Calculated properties

[HSE06+D3(BJ)] triclinic PdPtSn2S8 in P-1, (100) biaxial strain, ε = +3.6%: lowest zone-center optical phonon frequency (negative if imaginary) = 76.27 cm-1